Computed values

According to Boltzmann equation in r²SCAN+rVV10, with K's mass set to 204.4, KTlIn2Te4 (I422) (temperature: 300, mass of: K, mass: 204.4) has a κl,avg (300 K, BTE, r2SCAN, mass of one element modified) of 0.59 W/m·K, a largest principal value of the r2SCAN BTE lattice thermal conductivity tensor at room temperature with the mass of one element artificially altered of 1.06 W/m·K, a minimum over directions of the lattice thermal conductivity κl at room temperature from r2SCAN Boltzmann transport with mass substitution on one element of 0.35 W/m·K, a κL,max/κL,min at room temperature (r²SCAN, BTE, mass of one element modified) of 3.01, a direction-averaged κL at room temperature without isotope scattering (r2SCAN phonon BTE, modified atomic mass for one element) of 0.59 W/m·K and a r²SCAN BTE mode-averaged phonon linewidth normalized by frequency at room temperature with mass substitution on one element of 4.28 %.
At the Boltzmann equation in r²SCAN+rVV10, with In's mass set to 10 level, InGa7Se11 (P1) (temperature: 300, mass of: In, mass: 10.0) shows a κl,avg (300 K, BTE, r2SCAN, mass of one element modified) of 2.48 W/m·K, a largest principal value of the r2SCAN BTE lattice thermal conductivity tensor at room temperature with the mass of one element artificially altered of 2.79 W/m·K, a minimum over directions of the lattice thermal conductivity κl at room temperature from r2SCAN Boltzmann transport with mass substitution on one element of 2.11 W/m·K, a κL,max/κL,min at room temperature (r²SCAN, BTE, mass of one element modified) of 1.32, a direction-averaged κL at room temperature without isotope scattering (r2SCAN phonon BTE, modified atomic mass for one element) of 2.51 W/m·K and a r²SCAN BTE mode-averaged phonon linewidth normalized by frequency at room temperature with mass substitution on one element of 1.70 %.
According to Boltzmann equation in r²SCAN, with Al's mass set to 69.7, AlMg2SbN4 (I-4) (temperature: 300, mass of: Al, mass: 69.7) has a κl,avg (300 K, BTE, r2SCAN, mass of one element modified) of 54.43 W/m·K, a largest principal value of the r2SCAN BTE lattice thermal conductivity tensor at room temperature with the mass of one element artificially altered of 56.79 W/m·K, a minimum over directions of the lattice thermal conductivity κl at room temperature from r2SCAN Boltzmann transport with mass substitution on one element of 53.26 W/m·K, a κL,max/κL,min at room temperature (r²SCAN, BTE, mass of one element modified) of 1.07, a direction-averaged κL at room temperature without isotope scattering (r2SCAN phonon BTE, modified atomic mass for one element) of 56.02 W/m·K and a r²SCAN BTE mode-averaged phonon linewidth normalized by frequency at room temperature with mass substitution on one element of 0.39 %.
At the Boltzmann equation in r²SCAN, with Mg's mass set to 79 level, zinc-blende magnesium selenide (temperature: 300, mass of: Mg, mass: 79.0) shows a κl,avg (300 K, BTE, r2SCAN, mass of one element modified) of 16.58 W/m·K, a largest principal value of the r2SCAN BTE lattice thermal conductivity tensor at room temperature with the mass of one element artificially altered of 16.58 W/m·K, a minimum over directions of the lattice thermal conductivity κl at room temperature from r2SCAN Boltzmann transport with mass substitution on one element of 16.58 W/m·K, a κL,max/κL,min at room temperature (r²SCAN, BTE, mass of one element modified) of 1.00, a direction-averaged κL at room temperature without isotope scattering (r2SCAN phonon BTE, modified atomic mass for one element) of 17.76 W/m·K and a r²SCAN BTE mode-averaged phonon linewidth normalized by frequency at room temperature with mass substitution on one element of 0.90 %.
At the Boltzmann equation in r²SCAN, with K's mass set to 85.5 level, IrKO2 (P6_3/mmc) (temperature: 300, mass of: K, mass: 85.5) shows a κl,avg (300 K, BTE, r2SCAN, mass of one element modified) of 37.52 W/m·K, a largest principal value of the r2SCAN BTE lattice thermal conductivity tensor at room temperature with the mass of one element artificially altered of 52.83 W/m·K, a minimum over directions of the lattice thermal conductivity κl at room temperature from r2SCAN Boltzmann transport with mass substitution on one element of 6.89 W/m·K, a κL,max/κL,min at room temperature (r²SCAN, BTE, mass of one element modified) of 7.66, a direction-averaged κL at room temperature without isotope scattering (r2SCAN phonon BTE, modified atomic mass for one element) of 39.58 W/m·K and a r²SCAN BTE mode-averaged phonon linewidth normalized by frequency at room temperature with mass substitution on one element of 0.56 %.
According to Boltzmann equation in r²SCAN, with Mn's mass set to 28, MnGe3O8 (Cmmm) (temperature: 300, mass of: Mn, mass: 28.0) (remark: without scattering by spins) has a κl,avg (300 K, BTE, r2SCAN, mass of one element modified) of 36.30 W/m·K, a largest principal value of the r2SCAN BTE lattice thermal conductivity tensor at room temperature with the mass of one element artificially altered of 44.13 W/m·K, a minimum over directions of the lattice thermal conductivity κl at room temperature from r2SCAN Boltzmann transport with mass substitution on one element of 30.74 W/m·K, a κL,max/κL,min at room temperature (r²SCAN, BTE, mass of one element modified) of 1.44, a direction-averaged κL at room temperature without isotope scattering (r2SCAN phonon BTE, modified atomic mass for one element) of 37.94 W/m·K and a κL along a at room temperature (BTE, r2SCAN, one element's mass modified) of 34.02 W/m·K.
According to Boltzmann equation in r²SCAN, with Be's mass set to 24.3, BeZn2O3 (Cmc2_1) (temperature: 300, mass of: Be, mass: 24.3) has a κl,avg (300 K, BTE, r2SCAN, mass of one element modified) of 20.08 W/m·K, a largest principal value of the r2SCAN BTE lattice thermal conductivity tensor at room temperature with the mass of one element artificially altered of 20.88 W/m·K, a minimum over directions of the lattice thermal conductivity κl at room temperature from r2SCAN Boltzmann transport with mass substitution on one element of 18.57 W/m·K, a κL,max/κL,min at room temperature (r²SCAN, BTE, mass of one element modified) of 1.12, a direction-averaged κL at room temperature without isotope scattering (r2SCAN phonon BTE, modified atomic mass for one element) of 21.07 W/m·K and a r²SCAN BTE mode-averaged phonon linewidth normalized by frequency at room temperature with mass substitution on one element of 1.06 %.
At the Boltzmann equation in r²SCAN, with As's mass set to 121.8 level, In2AsP (I-42d) (temperature: 300, mass of: As, mass: 121.8) shows a κl,avg (300 K, BTE, r2SCAN, mass of one element modified) of 17.40 W/m·K, a largest principal value of the r2SCAN BTE lattice thermal conductivity tensor at room temperature with the mass of one element artificially altered of 17.61 W/m·K, a minimum over directions of the lattice thermal conductivity κl at room temperature from r2SCAN Boltzmann transport with mass substitution on one element of 17.00 W/m·K, a κL,max/κL,min at room temperature (r²SCAN, BTE, mass of one element modified) of 1.04, a direction-averaged κL at room temperature without isotope scattering (r2SCAN phonon BTE, modified atomic mass for one element) of 17.43 W/m·K and a r²SCAN BTE mode-averaged phonon linewidth normalized by frequency at room temperature with mass substitution on one element of 0.50 %.
According to Boltzmann equation in r²SCAN+rVV10, with Rh's mass set to 192, BiRhS (P213) (temperature: 300, mass of: Rh, mass: 192.0) has a κl,avg (300 K, BTE, r2SCAN, mass of one element modified) of 17.17 W/m·K, a largest principal value of the r2SCAN BTE lattice thermal conductivity tensor at room temperature with the mass of one element artificially altered of 17.17 W/m·K, a minimum over directions of the lattice thermal conductivity κl at room temperature from r2SCAN Boltzmann transport with mass substitution on one element of 17.17 W/m·K, a κL,max/κL,min at room temperature (r²SCAN, BTE, mass of one element modified) of 1.00, a direction-averaged κL at room temperature without isotope scattering (r2SCAN phonon BTE, modified atomic mass for one element) of 17.24 W/m·K and a r²SCAN BTE mode-averaged phonon linewidth normalized by frequency at room temperature with mass substitution on one element of 0.20 %.
According to Boltzmann equation in r²SCAN, with Pb's mass set to 52, PbThMo10Re2Se4S12 (P-1) (temperature: 300, mass of: Pb, mass: 52.0) has a κl,avg (300 K, BTE, r2SCAN, mass of one element modified) of 1.28 W/m·K, a largest principal value of the r2SCAN BTE lattice thermal conductivity tensor at room temperature with the mass of one element artificially altered of 1.56 W/m·K, a minimum over directions of the lattice thermal conductivity κl at room temperature from r2SCAN Boltzmann transport with mass substitution on one element of 0.89 W/m·K, a κL,max/κL,min at room temperature (r²SCAN, BTE, mass of one element modified) of 1.75, a direction-averaged κL at room temperature without isotope scattering (r2SCAN phonon BTE, modified atomic mass for one element) of 1.29 W/m·K and a r²SCAN BTE mode-averaged phonon linewidth normalized by frequency at room temperature with mass substitution on one element of 1.94 %.
According to Boltzmann equation in r²SCAN, with As's mass set to 31, CsRb4GeAs3 (Pnma) (temperature: 300, mass of: As, mass: 31.0) has a κl,avg (300 K, BTE, r2SCAN, mass of one element modified) of 0.42 W/m·K, a largest principal value of the r2SCAN BTE lattice thermal conductivity tensor at room temperature with the mass of one element artificially altered of 0.53 W/m·K, a minimum over directions of the lattice thermal conductivity κl at room temperature from r2SCAN Boltzmann transport with mass substitution on one element of 0.31 W/m·K, a κL,max/κL,min at room temperature (r²SCAN, BTE, mass of one element modified) of 1.70, a direction-averaged κL at room temperature without isotope scattering (r2SCAN phonon BTE, modified atomic mass for one element) of 0.42 W/m·K and a r²SCAN BTE mode-averaged phonon linewidth normalized by frequency at room temperature with mass substitution on one element of 5.08 %.
According to Boltzmann equation in r²SCAN, with Ga's mass set to 27, calcite-type gallium borate (temperature: 300, mass of: Ga, mass: 27.0) has a κl,avg (300 K, BTE, r2SCAN, mass of one element modified) of 28.06 W/m·K, a largest principal value of the r2SCAN BTE lattice thermal conductivity tensor at room temperature with the mass of one element artificially altered of 28.49 W/m·K, a minimum over directions of the lattice thermal conductivity κl at room temperature from r2SCAN Boltzmann transport with mass substitution on one element of 27.85 W/m·K, a κL,max/κL,min at room temperature (r²SCAN, BTE, mass of one element modified) of 1.02, a direction-averaged κL at room temperature without isotope scattering (r2SCAN phonon BTE, modified atomic mass for one element) of 28.58 W/m·K and a r²SCAN BTE mode-averaged phonon linewidth normalized by frequency at room temperature with mass substitution on one element of 0.78 %.